Task: estimate the hybrid DFT (HSE06) result for Se incorporated on the O sublattice in t-ZrO2 (remark: this charge state isn't settled).
Answer: Se–Zr nearest-neighbour bond length for charge -2 2.43 Å, off-centre displacement of the Se atom at charge -2 0.36 Å, Se–Zr nearest-neighbour bond length for charge -3 2.53 Å, off-centre displacement of the Se atom at charge -3 0.38 Å, Se–Zr nearest-neighbour bond length for charge -4 2.54 Å and off-centre displacement of the Se atom at charge -4 0.41 Å